Compound, Symmetry, System, lab value, Method, Result
Na3Sr(SO4)2F, Fmm2, -, -, DFT-PBEsol, mass density 2.92 g/cc
Ca2(CN2)Te, P2/m, -, -, r2SCAN+rVV10, magnetization M 0.00 μB/atom
intermetallic Li3PtBi, R3m, -, -, DFT-r2SCAN, magnetization M 0.00 μB/atom
calcium cadmium silicide Ca3Cd4Si2, Imm2, -, -, DFT-r2SCAN, magnetization M 0.00 μB/atom
Sr4CrOsTc2O12, P21, -, -, DFT-r2SCAN, cell volume per atom 12.1 Å³/atom
intermetallic NaCuCd, Imma, -, -, DFT-r2SCAN, magnetization M 0.00 μB/atom
PbCl2-type CaF2, -, -, "CaF2 (fluorite, Fm-3m): band gap = 12.0 eV", DFT-HSE06, calculated band gap Eg 9.83 eV
intermetallic Na3Al2Sn2Bi, Cmcm, -, -, r2SCAN+rVV10, ΔHf -0.24 eV/atom
Ba2RuO3(BO3), P4bm, "double counting: following, kelvin: 600", -, "PBEsol+DMFT at 600 K, paramagnetic", charge gap of the paramagnetic DMFT solution 0.0 eV; maximum single-axis long-lived local moment of the paramagnetic phase from DMFT 2.0 Bohr magnetons; largest unscreened (instantaneous) local moment along one axis within DMFT 2.44 Bohr magnetons
TlCuNiF6, F-43m, -, -, r2SCAN+U, magnetization M 0.00 μB/atom
TiSiO4, P3121, -, -, DFT-r2SCAN, magnetization M 0.00 μB/atom
strontium europium tantalum oxide Sr2EuTaO6, R-3, -, -, DFT-r2SCAN, ΔHf -3.25 eV/atom
neptunium palladium germanide NpPd2Ge2, P21/m, -, -, DFT-r2SCAN, ΔHf -0.70 eV/atom
rubidium europium tantalum oxide RbEu2Ta3O10, P4/mmm, -, -, DFT-r2SCAN, cell volume per atom 14.7 Å³/atom
2H-TaTe2, P63/mmc, -, -, r2SCAN+rVV10, spin polarization ratio at the Fermi energy (absolute value) 16 %
BaOs2Ge2, I4/mmm, -, -, r2SCAN+rVV10, mass density 10.72 g/cc; E_hull (compound itself excluded from the hull) 182 meV per atom; crystal binding energy relative to isolated atoms 5.71 eV/atom; density of states at the Fermi level 0.52 per eV per atom
manganese aluminum silicide Mn4Al3Si5, P4mm, -, -, DFT-PBEsol, ΔHf -0.44 eV/atom
strontium magnesium manganese oxide SrMgMn2O4, I-42m, -, -, a test of r2SCAN's magnetic order (no splitting calculated), mean AM spin splitting at the HSE06 level 0.000 eV
sodium molybdenum fluoride Na3MoF6, Fm-3m, -, -, r2SCAN+U, mass density 3.15 g/cc; E_hull (compound itself excluded from the hull) 130 meV per atom
rubidium potassium iron fluoride RbKFe2F6, I422, -, -, r2SCAN+U, calculated band gap Eg 3.41 eV
delafossite CuCoO2, R-3m, -, -, DFT-r2SCAN, shear elastic modulus 78 GPa; Young modulus 207 GPa
lithium cobalt tungsten chloride LiCoWCl6, P321, -, -, r2SCAN+U+rVV10, largest atomic magnetic moment 2.65 Bohr magnetons; magnetic polarization J 0.00 T; energy advantage of parallel spin alignment over the best alternative arrangement -84 meV per magnetic atom
GeS2OF6, P1, -, -, DFT-HSE06, calculated smallest valence-to-conduction band separation at the same k-point 4.40 eV
uranium osmium germanide U4Os7Ge6, Im-3m, -, -, DFT-r2SCAN, cell volume per atom 17.1 Å³/atom